Simulation summary

α′-gallium(III) sulfide in Cc, monoclinic, lithium dopant on a gallium site (Li_{Ga}) (site 1 of 2), 1 in 24; r2SCAN+rVV10 (remark: doubtful: it includes the strain energy of another functional's geometry); substitution energy E_sub: 1.33 eV
MoIr3 in P6_3/mmc, hexagonal, niobium dopant on a molybdenum site (Nb_{Mo}), 25% Nb; LAK; near-Fermi-level density of states (DOS, window half-width ≈ 0.4 eV): 0.530 states/eV per atom
CoAl5 in I4/mcm, tetragonal, neutral vacant aluminum site (Vac_{Al}) (2-fold site), 24-atom cell; HSE06 hybrid DFT; near-Fermi-level density of states (DOS, window half-width ≈ 0.4 eV): 0.314 states/eV per atom
HfB2, (10-11) film, about 15 Å thick, with Ti for the outermost Hf; HSE06 hybrid DFT; workfunction: 4.71 eV
Ta3AlB8 in P6/mmm, hexagonal, neutral interstitial oxygen atom (O_{i}), 48-atom cell; r2SCAN+D3(BJ)-ATM; near-Fermi-level density of states (DOS, window half-width ≈ 0.4 eV): 0.219 states/eV per atom
Zn2SeTe in I-42d; DFT (PBEsol); unit cell dimension a: 5.855 Å; c lattice constant: 11.69 Å; ρ: 5.590 g/cm³; average nearest-neighbor distance: 2.497 Å; mean bond length at the Se site for 4-fold coordination: 2.457 Å
Nb4WGe3 in I4/mcm, tetragonal, (100) surface plane, 10.0 Å film; HSE06 hybrid DFT; theoretical VBM–CBM gap: 0.00 eV
Sc3As2Te in P6_3/mmc, hexagonal, bromine dopant on a tellurium site (Br_{Te}), 1 in 8; r2SCAN meta-GGA; substitution energy E_sub: 0.22 eV
1T-vanadium disulfide, tantalum dopant on a vanadium site (Ta_{V}), 1 in 9; DFT-LDA; near-Fermi-level density of states (DOS, window half-width ≈ 0.4 eV): 0.680 states/eV per atom; spin polarization near E_F: 10.05 %; net magnetic moment of the simulation cell (spin only): 4.629 μ_B; maximum local spin moment: 0.610 μ_B
Pd2Cu13 in P-1; r2SCAN+SOC; near-Fermi-level density of states (DOS, window half-width ≈ 0.4 eV): 0.302 states/eV per atom
Ag2ZnSnS4 in I-42m, Si substituting for Sn, 1 in 4; r2SCAN meta-GGA; unit cell dimension a: 5.419 Å; c lattice constant: 12.18 Å; avg. dopant–NN distance (4 neighbors): 2.158 Å; volumetric strain based on volume per atom: -2.444 %
SrIrZnSn in R3m, rhombohedral, (11-20) surface plane, 6.6 Å film; HSE06 hybrid DFT (remark: doubtful: it includes the strain energy of another functional's geometry); surface formation energy: 0.95 J/m^2
ordered Cd0.5Zn0.5O in Pna2_1, orthorhombic; vdW-DF-cx; theoretical VBM–CBM gap: 0.18 eV
MgSc2Ni in P4/mmm, tetragonal, (110) surface plane, 6.8 Å film; HSE12s; theoretical VBM–CBM gap: 0.00 eV
Ag2B2SSe3 in C2, (100) surface, 13.5 Å film; r2SCAN meta-GGA; surface formation energy: 0.46 J/m^2
CdZnSSe in P3m1, trigonal, neutral vacant selenium site (Vac_{Se}) (site 1 of 4), 48-atom cell, from the pure elements; HSE06 hybrid DFT; ΔE_f: 2.42 eV
Na3LiB4C4 in P-6m2, hexagonal; r2SCAN meta-GGA; C44: 46.35 GPa; polycrystalline Poisson's ratio ν (Hill average): 0.187
Ba2Sr6Ca in C2/m, monoclinic, (110) surface plane, 10.8 Å film; r2SCAN meta-GGA; near-Fermi-level density of states (DOS, window half-width ≈ 0.2 eV): 1.465 states/eV per atom
Cu2GeS3 (copper germanium sulfide) in Imm2, orthorhombic, (100) surface plane, 3.7 Å film; DFT (PBEsol); surface formation energy: 0.40 J/m^2
LuBiO2 in R-3m, rhombohedral, (11-20) surface plane, 5.1 Å film; HSE06 hybrid DFT (remark: doubtful); theoretical minimum direct band gap: 0.958 eV
LaAuSn in F-43m, cubic, (110) surface plane, 9.7 Å film; HSE06 hybrid DFT; theoretical VBM–CBM gap: 0.35 eV
LiLa2AuO2Se2 in P-4m2, tetragonal; HSE06 hybrid DFT; theoretical VBM–CBM gap: 2.16 eV
Al6C3N2 in R-3m, Ir substituting for Al (next to 1 N), 1 in 24; PBEsol+SOC (remark: doubtful: the moment doesn't fit the electron count, so bands are partly filled on this k-mesh); net magnetic moment of the simulation cell (spin only): 0.561 μ_B; maximum local spin moment: 0.171 μ_B; largest orbital moment magnitude on any atom: 0.021 μ_B
Pd2Co2Ni2Si2Ge in Pm; r2SCAN meta-GGA (remark: doubtful: a missing or small moment may come from starting with too little spin, or none); near-Fermi-level density of states (DOS, window half-width ≈ 0.4 eV): 0.783 states/eV per atom; enthalpy of mixing ΔH_mix from the Amm2 end members Pd2Co2Ni2Ge3 and Pd2Co2Ni2Si3: -3.211 meV per atom